DFT results

According to r²SCAN+rVV10, a freestanding Hf0.5Zr0.5O2 membrane with (-111) faces and 8 cation layers, derived from the monoclinic P21/c polymorph (alternating Hf/Zr layers, coverage of 4 H2O per 44 Å² surface cell on each side) (remark: not checked against measurements; some molecules are loosely bound and turn easily; sensitive to the arrangement of H) has an average bond length in cation layer 7 from the surface with the higher vacuum level of 2.134 Å and an average bond length in cation layer 8 from the surface with the higher vacuum level of 2.143 Å.

At the r²SCAN+rVV10 level, a freestanding (011)-oriented ZrO2 thin film 8 cation layers thick, cut from the ferroelectric orthorhombic Pca2_1 phase (polar axis c, with 1 × (O added as a peroxide) on each face per 38 Å² cell, faces named by its polarization as cut) (remark: not checked against measurements; the film left that phase as it relaxed, and what it became depends on the search) shows a mean bond length in cation plane 7 from the P+ surface of 2.167 Å and a mean bond length in cation plane 8 from the P+ surface of 2.095 Å.

At the r²SCAN+rVV10 level, a freestanding (001)-oriented HfO2 thin film 8 cation layers thick, cut from the ferroelectric orthorhombic Pca2_1 phase (c as the polar axis, 1×2 slab, 1 O²⁻ removed from the negative side and placed on the positive side in each 52 Å² cell) (remark: not checked against measurements) shows a mean bond length in cation plane 7 from the P+ surface of 2.130 Å and a mean bond length in cation plane 8 from the P+ surface of 2.069 Å.